Within r²SCAN+rVV10, MnSnF6 [P-1] (constrained to the CuSnF6 lattice) is found to have a calculated band gap of 1.74 eV.

Within DFT-PBEsol, GeSi2C3 [P3m1] (remark: without LO-TO splitting) is found to have a top optical phonon of 903 cm-1.